First-principles data

r²SCAN predicts that Al4CrGa2Ti (P4/mmm, tetragonal) (remark: doubtful: it includes the strain energy of another functional's geometry) has a mixing enthalpy with respect to P4/mmm TiCrAl6 and P4/mmm TiCrGa6 of -12.71 meV atom⁻¹.